Within r²SCAN+rVV10, I6PtSn (R-3, #148) is found to have a shear modulus of 12 GPa and an E of 31 GPa.
In experiments on AlSb (F-43m), the density is 4.26 g/cm³ (cubic, 298 K) and the cohesive energy is 3.6 eV per atom. Within r²SCAN, AlSb is found to have a mass per unit volume of 4.19 g/cm^3, an energy relative to the most stable decomposition products of -270 meV atom⁻¹ and a cohesive energy of the solid of 3.34 eV/atom.
Ba4F23Nb3 (Cc, #9) was studied in r²SCAN, where its volume equals 14.9 Å^3/atom.
YAl2Ge2 (P-3m1) was studied in r²SCAN, where its E_f equals -0.49 eV/atom.